Calculated properties

DFT (PBEsol) gives Cu substituting for Zn in Mg3Zn2CdO6 (P31m) (1 in 6) a net spin moment of the cell of 1 μB and a largest spin moment on one atom of 0.568 μB.

mBJ predicts that a germanium-for-antimony substitution in trigonal Al₃As₂Sb (P3m1) (1/4 substitution) (remark: doubtful: the moment doesn't fit the electron count, so bands are partly filled on this k-mesh) has a net spin moment of the cell of 0.556 μB and a largest spin moment on one atom of 0.105 μB.

DFT (PBE) gives a nitrogen-for-oxygen substitution in t-ZrO₂ (N doping level: 25%) a net spin moment of the cell of 1 μB and a largest spin moment on one atom of 0.525 μB.

optB88-vdW gives a neutral Fe vacancy in FeSbO4 (Cmmm) (24-atom cell) (remark: doubtful: the moment doesn't fit the electron count, so bands are partly filled on this k-mesh) a net spin moment of the cell of 3.751 μB and a largest spin moment on one atom of 2.454 μB.

DFT-LDA gives a carbon-for-nitrogen substitution (site 3 of 4) in monoclinic indium gallium aluminum nitride InGa₄AlN₆ (Cm) (1/18 substitution) (remark: doubtful: the moment doesn't fit the electron count, so bands are partly filled on this k-mesh) a net spin moment of the cell of 0.799 μB and a largest spin moment on one atom of 0.319 μB.

AM05 predicts that an indium-for-cadmium substitution (site 1 of 2) in trigonal cadmium zinc telluride CdZnTe₂ (P3m1) (1/8 substitution) (remark: doubtful) has a net spin moment of the cell of 0.462 μB and a largest spin moment on one atom of 0.115 μB.

HSE06 hybrid DFT gives a lead-for-aluminum substitution (next to 3 As and 1 P) in trigonal GaAl₂P₂As (P3m1) (1/8 substitution) (remark: doubtful) a net spin moment of the cell of 0.500 μB and a largest spin moment on one atom of 0.013 μB.

DFT (PBE) predicts that a titanium-for-scandium substitution in tetragonal lithium scandium cobalt hydride LiScCoH₅ (P4/nmm) (1/4 substitution) (remark: doubtful: the moment doesn't fit the electron count, so bands are partly filled on this k-mesh) has a net spin moment of the cell of 0.704 μB and a largest spin moment on one atom of 0.184 μB.